{"compound": "baddeleyite-type TiO2", "space_group": "P21/c", "system": "+1.5% shear strain between [001] and [010]", "method": "CHGNet 0.3.0 (machine-learned potential)", "ΔE vs. the undeformed cell [meV/atom]": 0.251, "stress in shear [GPa]": 0.437}
{"compound": "tetragonal silver indium telluride (AgInTe2)", "space_group": "No. 123", "method": "r2SCAN", "computed electronic band gap [eV]": 0.00, "experiment": "AgInTe2 (I-42d): band gap 0.95 eV (300 K, thermal gap)"}